Computed values

formula & space group & theory & net moment [μB per atom] \\
\hline
Ba2Cu2O5 & Pbam & r2SCAN & 0.03 \\
RhPt6Au & P4/mmm & r2SCAN & 0.42 \\
monoclinic C$_{12}$H$_{8}$Eu$_{2}$N$_{4}$O$_{14}$ & #15 & r2SCAN+rVV10 & 0.15 \\
orthorhombic Ti$_{5}$In$_{3}$ & #65 & r2SCAN & 0.71 \\
tetragonal Ca$_{3}$Cu$_{2}$O$_{4}$Cl$_{2}$ & #139 & r2SCAN+U & 0.00 \\
monoclinic KNaPu$_{2}$Br$_{8}$ & #10 & r2SCAN+U & 0.00 \\
monoclinic NaGaNpO$_{5}$ & #15 & r2SCAN & 0.00 \\
Y2FeNi3P4 & P-4m2 & r2SCAN & 0.00 \\
monoclinic Bi$_{2}$NiZrO$_{6}$ & #14 & r2SCAN+U & 0.00 \\
orthorhombic SrFeTa$_{2}$N$_{4}$ & #63 & r2SCAN & 0.00 \\
trigonal BaMgIrO$_{6}$ & #149 & r2SCAN & 0.00 \\
Ca8InSn2 & C2/m & r2SCAN & 0.15 \\